crystal & system & method & remark & Arrhenius activation energy for molecular desorption (250 °C) [eV] & common logarithm of k_des in s⁻¹ for the molecularly adsorbed species leaving intact at 150 °C & common logarithm of k_des in s⁻¹ for the molecularly adsorbed species leaving intact at 250 °C & common logarithm of k_des in s⁻¹ for the molecularly adsorbed species leaving intact at 350 °C \\
\hline
a-SiO2 with an OH site density of 4.1 sites/nm² & dichlorobis(cyclopentadienyl)hafnium adsorbed on a full inhibitor layer of acetic acid (bound by AcOH + OH* → C2H3O2* + H2O; 3.4 per nm²), 1.45 nm² cell & transition-state theory on ωB97M-V//r²SCAN+rVV10 & not checked against measurements; one patch of a glass that a learned potential made; the slab has a lower form; with estimated vibrations & 0.94 & 6.4 & 8.6 & 10.0 \\